DFT results

| crystal | space group | system | theory | result |
|---|---|---|---|---|
| PbCdSn2Te4 | Pmmm | - | DFT (r2SCAN) | GH 24.48 GPa; Hill Young's modulus EH 62.26 GPa; ν (Hill average) 0.272; longitudinal wave speed cL in a polycrystal 3.351 km s⁻¹; vt (polycrystal) 1.875 km s⁻¹; ΘD (elastic) 196.1 K |
| MgRu2Ge2 | I4/mmm, no. 139 | silver replacing ruthenium, sublattice concentration 1/10 | DFT (r2SCAN) | unit-cell edge length a 4.200 Å; lattice constant c 9.723 Å; mean distance between the dopant and its 4 nearest neighbours 2.564 Å; atomic volume change ΔΩ/Ω0 1.231 % |